Simulation summary

CH3C(C)CO adsorbed on Ru(0001); rev-vdW-DF2; minimum adsorbate–surface C–Ru distance: 2.00 Å; minimum adsorbate–surface O–Ru distance: 2.12 Å; longest C-C bond length in the adsorbate: 1.50 Å; d(C–H) in the adsorbate: 1.10 Å; d(C–O) in the adsorbate: 1.31 Å